DFT results

At the r2SCAN+rVV10 level, MgGa2Se2S2 (R-3m, #166) shows a calculated Kane energy parameter of the lowest vertical band-to-band transition of 0.38 eV.

According to r2SCAN+rVV10, KInBr4 (Pnna, #52) has a calculated Kane energy parameter of the lowest vertical band-to-band transition of 2.23 eV.

At the r2SCAN+rVV10 level, LiInP2Se6 (P-31c) shows a calculated Kane energy parameter of the lowest vertical band-to-band transition of 0.00 eV.

According to r2SCAN+rVV10, Hg4SbCl5 (P1, #1) has a calculated Kane energy parameter of the lowest vertical band-to-band transition of 3.90 eV.

According to r2SCAN meta-GGA, SrAl2Se4 (Cccm, #66) has a calculated Kane energy parameter of the lowest vertical band-to-band transition of 0.06 eV.

At the r2SCAN+rVV10 level, LiIn3Br6 (Fm-3m, #225) shows a calculated Kane energy parameter of the lowest vertical band-to-band transition of 0.00 eV.

At the r2SCAN+rVV10 level, NaTaN2 (R-3m, #166) shows a calculated Kane energy parameter of the lowest vertical band-to-band transition of 3.90 eV.

According to r2SCAN+rVV10, NaSbSe2 (Pc, #7) has a calculated Kane energy parameter of the lowest vertical band-to-band transition of 0.07 eV and a calculated absorption onset relative to the band gap of 0.29 eV.

At the r2SCAN+D4 level, LuZnCCl (P-3m1, #164) shows a calculated Kane energy parameter of the lowest vertical band-to-band transition of 0.83 eV and a calculated absorption onset relative to the band gap of 0.42 eV.

At the r2SCAN meta-GGA level, K2Te3 (C2/c) (gap: HSE06, wavelength: 589, thickness: 500) shows a calculated Kane energy parameter of the lowest vertical band-to-band transition of 0.00 eV.

According to r2SCAN meta-GGA, RbPd2Se3 (R-3m) has a calculated Kane energy parameter of the lowest vertical band-to-band transition of 0.44 eV.

At the r2SCAN+rVV10 level, Na2AuSb (Cmcm, #63) shows a calculated Kane energy parameter of the lowest vertical band-to-band transition of 0.82 eV.

According to r2SCAN+rVV10, Na4Si5O12 (Ima2) (gap: HSE06, wavelength: 250, thickness: 500) has a calculated Kane energy parameter of the lowest vertical band-to-band transition of 0.14 eV.

According to r2SCAN+rVV10, Rb2CuAlSb2 (Pmmn, #59) has a calculated Kane energy parameter of the lowest vertical band-to-band transition of 1.60 eV.

According to r2SCAN meta-GGA, KMoSbO6 (Ima2, #46) has a calculated Kane energy parameter of the lowest vertical band-to-band transition of 0.09 eV.

At the r2SCAN+rVV10 level, RbInSiO4 (Pna2_1, #33) (gap: HSE06, wavelength: 589, thickness: 500) shows a calculated Kane energy parameter of the lowest vertical band-to-band transition of 0.00 eV.

According to r2SCAN meta-GGA, Li3NbS4 (P-43m, #215) has a calculated Kane energy parameter of the lowest vertical band-to-band transition of 0.00 eV.

At the r2SCAN+rVV10 level, defect chalcopyrite ZnGa2Se4 (I-4, #82) (gap: HSE06, wavelength: 2000, thickness: 500) shows a calculated Kane energy parameter of the lowest vertical band-to-band transition of 7.82 eV.

At the r2SCAN+rVV10 level, KBeB3C2 (P2_12_12_1, #19) shows a calculated Kane energy parameter of the lowest vertical band-to-band transition of 0.00 eV.

At the r2SCAN+rVV10 level, CsBr4Cl (Cmcm, #63) shows a calculated Kane energy parameter of the lowest vertical band-to-band transition of 0.00 eV.

At the r2SCAN+D4 level, WS2 (R-3m, #166) (gap: HSE06, wavelength: 589, thickness: 500) shows a calculated Kane energy parameter of the lowest vertical band-to-band transition of 4.03 eV.

According to r2SCAN+rVV10, AlOBr (Pmmn, #59) has a calculated Kane energy parameter of the lowest vertical band-to-band transition of 4.44 eV.

According to r2SCAN meta-GGA, SnSb2Br2 (R-3m, #166) has a calculated Kane energy parameter of the lowest vertical band-to-band transition of 0.98 eV and a calculated absorption onset relative to the band gap of 0.60 eV.

At the r2SCAN+rVV10 level, K2PdC2 (P-3m1) shows a calculated Kane energy parameter of the lowest vertical band-to-band transition of 2.38 eV.